Simulation summary

Formula & Space group & System & Method & Remark & Result \\
\hline
hydroxylated m-HfO2(-111) with terminal and bridging OH coverages of 2.3 and 2.3 nm⁻² & - & adsorbed product of the step O-H* + Mo(NtBu)2(NMe2)2 → O-Mo(NtBu)2(NMe2)* + HNMe2, coverage 0.76 per nm² & r²SCAN on r²SCAN+rVV10 geometries & the product may have lower forms & vacuum level (VL) shift due to the adsorbate, referenced to the adsorbate-free surface -0.82 eV \\
gas-phase reaction ZnMe2(NMe3) → ZnMe2 + NMe3 & - & - & PBE0-D3(BJ) & not checked against measurements & bond dissociation enthalpy at 298 K 36.1 kJ/mol; ΔrS(298 K, 1 bar) 140 J/(mol K) \\
rhombohedral Ni3Se2 & - & r2SCAN structure & r²SCAN + Boltzmann transport with a constant relaxation time & this method missed its lab check on Hall coefficients for a constant mean free path & weak-field ordinary Hall coefficient at 295 K with the magnetic field along the a axis -1.80 ×10⁻¹⁰ m³/C; ordinary Hall resistivity per unit field ρH/B at 295 K for weak B along c (negative for electron-like conduction) -1.23 ×10⁻¹⁰ m³/C; orientationally averaged weak-field ordinary Hall coefficient at 295 K -1.61 ×10⁻¹⁰ m³/C \\
RhAl & Pm-3m & Rh on Al's site paired with one Al vacancy & DFT (r2SCAN) & this method missed its lab check on diffusion in compounds & effective defect formation energy in the stoichiometric compound at 300 °C 3.60 eV \\